crystal, case, theory, remark, Bader charge of the reacting Ti atom at the transition state [e], Bader charge of the reacting Hf atom at the transition state [e], Bader charge of the reacting C atom at the transition state [e]
clean (100) surface of TiN, "reaction Hf(MeCp)2Me(OMe) → Hf(MeCp)2(OMe)* + Me* (Hf(MeCp)2Me(OMe) = methoxo(methyl)bis(methylcyclopentadienyl)hafnium), 1.16 nm² periodic slab model", r2SCAN+rVV10, crowded by its periodic images, 1.81, 2.13, -0.42